Compound & Space group & Case & Method & Result \\
\hline
AlAuMg$_2$Se$_4$ & No. 121 & free carriers (electrons) & HSE06 with spin–orbit coupling & Seebeck coefficient at 300 K (doping 1e+18 per cm³) -273 μV/K; Seebeck coefficient at 300 K (doping 1e+19 per cm³) -106 μV/K; Seebeck coefficient at 300 K (doping 1e+20 per cm³) -28 μV/K \\
SmPdAs & P63mc & holes & HSE06 & Seebeck coefficient at 300 K (doping 1e+18 per cm³) -15 μV/K; Seebeck coefficient at 300 K (doping 1e+19 per cm³) -14 μV/K; Seebeck coefficient at 300 K (doping 1e+20 per cm³) -6 μV/K; Seebeck coefficient at 300 K (doping 1e+21 per cm³) 11 μV/K \\